Computed values

We ran r2SCAN on CaNi2Al3 in P6/mmm and found that its C_abs/V of a small sphere in water (400–700 nm) is 24 μm²/μm³ and its C_abs/V of a small sphere in water (700–1350 nm) is 4.8 μm²/μm³.

We ran r2SCAN+rVV10 on Zr3SbS8 in R-3m and found that its C_abs/V of a small sphere in water (400–700 nm) is 9.8 μm²/μm³ and its C_abs/V of a small sphere in water (700–1350 nm) is 1.4 μm²/μm³.

We ran r2SCAN on Mg2Au4ZnIn in R-3m and found that its C_abs/V of a small sphere in water (400–700 nm) is 8.4 μm²/μm³ and its C_abs/V of a small sphere in water (700–1350 nm) is 2.7 μm²/μm³.

When NiAu2Zn2 intermetallic in C2/m is calculated with r2SCAN, the C_abs/V of a small sphere in water (400–700 nm) is 16 μm²/μm³ and the C_abs/V of a small sphere in water (700–1350 nm) is 5.3 μm²/μm³.

When Sc2BC2 in I4/mmm is calculated with r2SCAN, the C_abs/V of a small sphere in water (400–700 nm) is 17 μm²/μm³ and the C_abs/V of a small sphere in water (700–1350 nm) is 8.1 μm²/μm³.

We ran r2SCAN on MgAuZn in I4mm and found that its C_abs/V of a small sphere in water (400–700 nm) is 13 μm²/μm³ and its C_abs/V of a small sphere in water (700–1350 nm) is 4.2 μm²/μm³.

We ran r2SCAN on perovskite-type TbRh3B and found that its C_abs/V of a small sphere in water (400–700 nm) is 10 μm²/μm³ and its C_abs/V of a small sphere in water (700–1350 nm) is 3.5 μm²/μm³.

We ran r2SCAN on Sc3Au5 intermetallic in P4/mmm and found that its C_abs/V of a small sphere in water (400–700 nm) is 15 μm²/μm³ and its C_abs/V of a small sphere in water (700–1350 nm) is 8.3 μm²/μm³.

We ran r2SCAN on Ba2Ir2Sn2B in C2/m and found that its C_abs/V of a small sphere in water (400–700 nm) is 18 μm²/μm³ and its C_abs/V of a small sphere in water (700–1350 nm) is 7.6 μm²/μm³.

When LaMg2Cu2 intermetallic in C2/m is calculated with r2SCAN, the C_abs/V of a small sphere in water (400–700 nm) is 24 μm²/μm³ and the C_abs/V of a small sphere in water (700–1350 nm) is 5.0 μm²/μm³.

We ran r2SCAN+rVV10 on Cs2InBi2 intermetallic in C2/m and found that its C_abs/V of a small sphere in water (400–700 nm) is 12 μm²/μm³ and its C_abs/V of a small sphere in water (700–1350 nm) is 3.8 μm²/μm³.

When HfNi4Zn8 intermetallic in I4/mmm is calculated with r2SCAN, the C_abs/V of a small sphere in water (400–700 nm) is 17 μm²/μm³ and the C_abs/V of a small sphere in water (700–1350 nm) is 5.2 μm²/μm³.

When Ca2Ni4ZnSn3 intermetallic in P-4m2 is calculated with r2SCAN, the C_abs/V of a small sphere in water (400–700 nm) is 28 μm²/μm³ and the C_abs/V of a small sphere in water (700–1350 nm) is 6.2 μm²/μm³.

When Mg3Ni2AuIn3 intermetallic in P-62m is calculated with r2SCAN, the C_abs/V of a small sphere in water (400–700 nm) is 11 μm²/μm³ and the C_abs/V of a small sphere in water (700–1350 nm) is 4.6 μm²/μm³.

We ran r2SCAN on the aluminum titanium nitride Al3TiN4 in Pm-3m and found that its C_abs/V of a small sphere in water (400–700 nm) is 2.9 μm²/μm³ and its C_abs/V of a small sphere in water (700–1350 nm) is 41 μm²/μm³.

We ran r2SCAN on Y3Sc2Cu3 in Immm and found that its C_abs/V of a small sphere in water (400–700 nm) is 26 μm²/μm³ and its C_abs/V of a small sphere in water (700–1350 nm) is 6.8 μm²/μm³.

When La2RuAu3Al4 in P-4m2 is calculated with r2SCAN, the C_abs/V of a small sphere in water (400–700 nm) is 20 μm²/μm³ and the C_abs/V of a small sphere in water (700–1350 nm) is 5.9 μm²/μm³.

When Ba2PtBi2 intermetallic in C2/m is calculated with r2SCAN+rVV10, the C_abs/V of a small sphere in water (400–700 nm) is 15 μm²/μm³ and the C_abs/V of a small sphere in water (700–1350 nm) is 9.9 μm²/μm³.

When Y2Ni2Te in P-6m2 is calculated with r2SCAN, the C_abs/V of a small sphere in water (400–700 nm) is 14 μm²/μm³ and the C_abs/V of a small sphere in water (700–1350 nm) is 6.4 μm²/μm³.

We ran r2SCAN on Mg2TlIn intermetallic in R-3m and found that its C_abs/V of a small sphere in water (400–700 nm) is 8.3 μm²/μm³ and its C_abs/V of a small sphere in water (700–1350 nm) is 2.3 μm²/μm³.

We ran r2SCAN on Ti4SnC2 in R-3m and found that its C_abs/V of a small sphere in water (400–700 nm) is 13 μm²/μm³ and its C_abs/V of a small sphere in water (700–1350 nm) is 6.1 μm²/μm³.

When Ti2PdAuAl2 intermetallic in P-6m2 is calculated with r2SCAN, the C_abs/V of a small sphere in water (400–700 nm) is 18 μm²/μm³ and the C_abs/V of a small sphere in water (700–1350 nm) is 5.0 μm²/μm³.

When the magnesium nickel nitride MgNi3N in Pm-3m is calculated with r2SCAN, the C_abs/V of a small sphere in water (400–700 nm) is 18 μm²/μm³ and the C_abs/V of a small sphere in water (700–1350 nm) is 9.8 μm²/μm³.

We ran r2SCAN on Mg3PdAu2Ga3 intermetallic in P-62m and found that its C_abs/V of a small sphere in water (400–700 nm) is 15 μm²/μm³ and its C_abs/V of a small sphere in water (700–1350 nm) is 3.0 μm²/μm³.